{"formula": "InGa5AsBi5", "sg": "P3m1, trigonal", "xc": "PBEsol", "E_f [eV per atom]": 0.01}